CrGa₄Ge (space group C2/m) | r2SCAN | ρ_calc: 6.10 g/cm³ | energy relative to competing phases: 51 meV per atom | cohesive energy: 3.16 eV/atom | N(EF): 0.14 per eV per atom
BaFe2GeSe6 (space group C2/c) | r2SCAN | ρ_calc: 4.48 g/cm³ | energy relative to competing phases: 79 meV per atom | cohesive energy: 3.78 eV/atom
SrCu₃O₄ (space group Pmmm) | r2SCAN+U | ρ_calc: 5.99 g/cm³ | energy relative to competing phases: 49 meV per atom
La2YFe4Rh2Si6 (space group I4/mmm) | r2SCAN | ρ_calc: 6.36 g/cm³ | cohesive energy: 5.35 eV/atom | N(EF): 0.392 per eV per atom
Zr₇C₂ (space group P6₃/mmc) | r2SCAN | ρ_calc: 6.27 g/cm³ | energy relative to competing phases: 29 meV per atom | cohesive energy: 6.58 eV/atom | N(EF): 0.57 per eV per atom
Co₄Rh (space group I4/m) | r2SCAN | ρ_calc: 9.65 g/cm³ | cohesive energy: 4.86 eV/atom | N(EF): 0.748 per eV per atom
La3CuO4N (space group C2/m) | r2SCAN | ρ_calc: 6.90 g/cm³ | cohesive energy: 6.18 eV/atom
BaB₂C₄ (space group C2) | SCAN | ρ_calc: 3.69 g/cm³ | N(EF): 0.01 per eV per atom
LaMgTiN₃ (space group Fddd) | r2SCAN | ρ_calc: 5.45 g/cm³ | energy relative to competing phases: 12 meV per atom | cohesive energy: 5.66 eV/atom
YFeInGaN₄ (space group Pca2₁) | r2SCAN | ρ_calc: 5.81 g/cm³ | energy relative to competing phases: 74 meV per atom | cohesive energy: 4.79 eV/atom
Sr₂YBiSe₅ (space group C2/m), no spin | r2SCAN | ρ_calc: 5.07 g/cm³ | cohesive energy: 4.28 eV/atom
PmTaBr₈ (space group P1̄) | r2SCAN+rVV10 | ρ_calc: 4.96 g/cm³ | energy relative to competing phases: 27 meV per atom
Ca₃Nd₃Cu₃AlO₁₂ (space group P4/nmm) | r2SCAN | ρ_calc: 6.03 g/cm³ | energy relative to competing phases: 34 meV per atom
Sr₂As (space group R3̄m) | r2SCAN+rVV10 | ρ_calc: 3.25 g/cm³ | energy relative to competing phases: 105 meV per atom | cohesive energy: 3.36 eV/atom | N(EF): 0.30 per eV per atom
Ti₄Co₈Sn₃Si (space group I4/mmm) | r2SCAN | ρ_calc: 8.16 g/cm³ | energy relative to competing phases: 10 meV per atom | cohesive energy: 4.88 eV/atom | N(EF): 0.20 per eV per atom
Pt2WO5 (space group Pm) | r2SCAN | ρ_calc: 9.77 g/cm³ | energy relative to competing phases: 90 meV per atom | cohesive energy: 5.51 eV/atom | N(EF): 0.33 per eV per atom
Sr₂NbN₃ (space group C2/c), no spin | r2SCAN | ρ_calc: 4.85 g/cm³ | cohesive energy: 5.36 eV/atom
HfFeCu₂ (space group Fm3̄m) | r2SCAN | ρ_calc: 10.49 g/cm³ | energy relative to competing phases: 242 meV per atom | cohesive energy: 4.65 eV/atom | N(EF): 0.87 per eV per atom
InSb (space group P4₂/mnm), no spin | r2SCAN+rVV10 | ρ_calc: 5.36 g/cm³ | cohesive energy: 2.84 eV/atom [experiment: InSb (zincblende, F-43m): density 5780 kg/m³, or 5.78 g/cm³ (298 K), cohesive energy 2.8 eV per atom]
Sr₂TeO₅ (space group Pnma) | r2SCAN | ρ_calc: 5.36 g/cm³ | energy relative to competing phases: 3 meV per atom | cohesive energy: 4.84 eV/atom
Cm₆NiSbAs (space group P6̄) | r2SCAN | ρ_calc: 11.91 g/cm³ | energy relative to competing phases: 33 meV per atom | cohesive energy: 4.34 eV/atom | N(EF): 0.61 per eV per atom
Co₅Ni₃ (space group Pm3̄m) | r2SCAN | ρ_calc: 9.16 g/cm³ | energy relative to competing phases: 36 meV per atom | cohesive energy: 4.69 eV/atom | N(EF): 0.97 per eV per atom
Cu₃Zn₃In (space group P2₁/m) | r2SCAN | ρ_calc: 8.21 g/cm³ | energy relative to competing phases: 24 meV per atom | cohesive energy: 2.73 eV/atom | N(EF): 0.25 per eV per atom
TiRh4Al3 (space group P4/mmm) | r2SCAN | ρ_calc: 8.24 g/cm³ | energy relative to competing phases: 11 meV per atom | cohesive energy: 5.76 eV/atom | N(EF): 0.51 per eV per atom
Na₃CdOF₃ (space group P4/mmm) | r2SCAN | ρ_calc: 4.28 g/cm³ | energy relative to competing phases: 39 meV per atom | cohesive energy: 3.71 eV/atom
Cs₂BaMo₂O₈ (space group R3̄m) | r2SCAN+U | ρ_calc: 4.67 g/cm³
Ca₂Ag₂SiO₅ (space group P1̄) | r2SCAN | ρ_calc: 4.82 g/cm³ | energy relative to competing phases: 34 meV per atom | cohesive energy: 5.22 eV/atom
Nb₃CrMn₂C (space group Fd3̄m) | r2SCAN | ρ_calc: 7.58 g/cm³ | cohesive energy: 5.49 eV/atom | N(EF): 0.646 per eV per atom
Cu₂SiO₄ (space group I4̄2m) | r2SCAN+U | ρ_calc: 4.52 g/cm³ | energy relative to competing phases: 96 meV per atom
CsCr3H10 (space group C2/m) | r2SCAN | ρ_calc: 2.72 g/cm³ | cohesive energy: 2.49 eV/atom
Ta₂VN₅ (space group P2₁/m) | r2SCAN | ρ_calc: 8.26 g/cm³ | energy relative to competing phases: 106 meV per atom | cohesive energy: 6.65 eV/atom
Ti₄CN₃ (space group R3̄m) | r2SCAN | ρ_calc: 5.29 g/cm³ | energy relative to competing phases: 11 meV per atom | cohesive energy: 6.81 eV/atom | N(EF): 0.35 per eV per atom